First-principles data

wurtzite gallium monoarsenide in #186, +1.5% (0001) biaxial strain | HSE06 | calculated E_gap 1.1 eV [measured: unstrained GaAs (F-43m): band gap 1.43 eV (bulk)]
CrF2 in P21/c, +1.5% uniaxial strain along [100] | PBEsol (remark: doubtful) | mh* (harmonic average over directions) 5.563 m_0
MgPbSSe in #160 | GW (G₀W₀@PBE) | calculated E_gap 1.3 eV
CsBiZr2O6 in P4/mmm | PBE | electron effective mass 0.38 m_0
CaZrPd2Pb intermetallic in #65, P = 1 GPa | PBEsol | DOS within ~0.2 eV of EF 0.507 states/eV per atom
PbHg3Se2Te2 in #8 | GLLB-SC | electron effective mass 0.16 m_0
TiPtSi (titanium platinum silicide) in #62, -4.5% equibiaxial strain in (001), other strain components zero | PBEsol (remark: without LO-TO splitting) | top zone-centre optical mode 512 1/cm
Sc3YAl2N6 in Pmm2 | mBJ | mh* (harmonic average over directions) 0.449 m_0
TiCo6Si6 (titanium cobalt silicide) in #191 | PBEsol | DOS within ~0.4 eV of EF 0.648 states/eV per atom | spin polarization around the Fermi energy -1.52 % | maximum site-projected spin moment 0.238 Bohr magnetons
SrCaPbTiO6 in #82 | PBEsol (remark: without LO-TO splitting) | top zone-centre optical mode 738 1/cm
Ba3Mg2Bi3 intermetallic in #115, P = 3 GPa | PBE | average volume per atom 35 Å^3/atom
Be3MnAu3Li intermetallic in #146 | PBEsol | magnetic moment per atom 0.0 Bohr magnetons per atom